Simulation summary

r2SCAN predicts that monoclinic intermetallic Mg2Cu2In (C2/m, #12) has a free-carrier plasma energy without interband screening of 6.65 eV, a lowest bare plasma energy over all polarisations of 5.41 eV, an energy of the lowest plasmon mode of 11.81 eV, a plasmonic quality factor −ε_1/ε_2 at 633 nm of 0.21, a solar absorptance of an opaque sample of 26 % and a visible light transmittance of a 10 nm film of 19 %.

r2SCAN gives Ba2In4Sn3Ge (P-4m2) a free-carrier plasma energy without interband screening of 5.05 eV, a lowest bare plasma energy over all polarisations of 1.30 eV, an energy of the lowest plasmon mode of 10.92 eV, a solar absorptance of an opaque sample of 39 %, a visible light transmittance of a 10 nm film of 17 % and a spectral width of the indefinite-permittivity range of 0.77 eV.